## O$_{2}$ on (111)-oriented iridium with an oxygen adlayer of 3/4 monolayer
BEEF-vdW (VASP) results
O$_{2}$ dissociation barrier height: 0.97 eV
reaction energy for dissociative O$_{2}$ adsorption: -0.0658 eV
φ of the starting surface before O$_{2}$ is added: 6.74 eV

## O$_{2}$ on a Re(0001)-supported Pt monolayer at -2% strain with no preadsorbed species
the mean of r²SCAN and BEEF-vdW results
O$_{2}$ dissociation barrier height: 0.27 eV
reaction energy for dissociative O$_{2}$ adsorption: -1.14 eV
φ of the starting surface before O$_{2}$ is added: 5.27 eV